formula; case; theory; spontaneous polarization P_s (half the switched charge along c) [μC/cm²]
w-Al0.75Sc0.25N:Y with Y at 2.08% of cation sites; zero stress, one Al35Sc12YN48 SQS supercell, coherent switching path through the planar layered-hexagonal structure; DFT-r2SCAN; 116.3